Task: estimate the DFT (LDA) result for GeTi3 (Pm-3n) (at the lattice parameters of Ti3Sn).
Answer: electronic density of states near the Fermi level (within about 0.2 eV) 1.626 states/eV per atom and maximum spin magnetic moment on a single atom 0.000 Bohr magnetons

Task: estimate the DFT (LDA) result for C2GeSi5 (P3m1).
Answer: electronic density of states near the Fermi level (within about 0.2 eV) 0.227 states/eV per atom

Q: What does DFT-PBEsol give for Cu2Li3Zr3 (P-62m)?
A: The electronic density of states near the Fermi level (within about 0.2 eV) is 0.865 states/eV per atom.

Q: What does DFT-HSE06 give for AlC4Ta2Ti (P2/m)?
A: The electronic density of states near the Fermi level (within about 0.2 eV) is 0.155 states/eV per atom.

Task: estimate the DFT-r2SCAN result for BiGeV (I4mm).
Answer: electronic density of states near the Fermi level (within about 0.2 eV) 0.838 states/eV per atom and average Fermi velocity 3.745 10⁵ m/s

Task: estimate the LAK result for YZrB4 (P6/mmm).
Answer: electronic density of states near the Fermi level (within about 0.2 eV) 0.220 states/eV per atom

Q: What does DFT-r2SCAN give for N4Nb3Zr (I4/mmm)?
A: The electronic density of states near the Fermi level (within about 0.2 eV) is 0.455 states/eV per atom.

Q: What does optB88-vdW give for Ca4CuZn (P4/mmm) (on the lattice of Ca4AuZn)?
A: The electronic density of states near the Fermi level (within about 0.2 eV) is 0.970 states/eV per atom.